crystal	symmetry	case	method	remark	result
K3TaO8	I-42m	+0.75% biaxial strain in the (001) plane	r²SCAN+D3(BJ)-ATM	-	lowest zone-centre optic mode frequency (negative when imaginary) 45.47 cm⁻¹; mean clamped-ion dielectric constant 2.617; zero-frequency electronic refractive index (directional average) 1.618; Δn (ne − no) 0.022
CdGeAs4N2	P-6m2	-	MACE-MPA-0 (machine-learned potential)	doubtful: it relaxed to a cell whose proportions differ from the given one's by over 8%	lowest zone-centre optic mode frequency (negative when imaginary) -43.19 cm⁻¹
Sr2ZrSnO6	C2/m	-	MACE-MPA-0 (machine-learned potential)	-	lowest zone-centre optic mode frequency (negative when imaginary) 74.78 cm⁻¹
Cs2PdF6	Fm-3m	-	PET-OMAD-S (machine-learned potential)	-	lowest zone-centre optic mode frequency (negative when imaginary) 59.66 cm⁻¹
vacancy-ordered double perovskite Cs2TiCl6	-	at 6 GPa	PET-OMat-S+D3(BJ) (machine-learned potential)	-	lowest zone-centre optic mode frequency (negative when imaginary) 72.62 cm⁻¹
MoNb7N8	P2/m	-	PET-OMat-S (machine-learned potential)	-	lowest zone-centre optic mode frequency (negative when imaginary) -212.3 cm⁻¹
Hf3SnO8	P-43m	-	DFT-r2SCAN	-	lowest zone-centre optic mode frequency (negative when imaginary) 111.9 cm⁻¹; mean clamped-ion dielectric constant 4.729; zero-frequency electronic refractive index (directional average) 2.175; Δn (ne − no) 0.000
L10 AuCu	-	-	DFT-r2SCAN	-	lowest zone-centre optic mode frequency (negative when imaginary) 135.7 cm⁻¹
P2TeO8	Pnnm	-	PET-OMat-S (machine-learned potential)	-	lowest zone-centre optic mode frequency (negative when imaginary) -53.59 cm⁻¹
ScAl2N3	P3m1	-	DFT-PBEsol	-	lowest zone-centre optic mode frequency (negative when imaginary) 118.1 cm⁻¹; mean clamped-ion dielectric constant 5.638; zero-frequency electronic refractive index (directional average) 2.374; Δn (ne − no) -0.057
alpha-PtO2	P-3m1	+3.6% biaxial strain in the (0001) plane	PET-MAD-S 1.6+D3(BJ) (machine-learned potential)	-	lowest zone-centre optic mode frequency (negative when imaginary) 483.4 cm⁻¹
NbCu	P63/mmc	-	PET-OMat-S (machine-learned potential)	-	lowest zone-centre optic mode frequency (negative when imaginary) 134.0 cm⁻¹
TiMoRh3Co3	P4mm	-	PET-OMat-S (machine-learned potential)	-	lowest zone-centre optic mode frequency (negative when imaginary) 139.7 cm⁻¹
PdCo2Si6	P-3m1	-	DFT-PBEsol	-	lowest zone-centre optic mode frequency (negative when imaginary) 82.49 cm⁻¹
AgCuAl	P3m1	-	DFT-PBEsol	-	lowest zone-centre optic mode frequency (negative when imaginary) 83.14 cm⁻¹
LaLi2In	Fm-3m	at 1 GPa	DFT-PBEsol	-	lowest zone-centre optic mode frequency (negative when imaginary) 98.06 cm⁻¹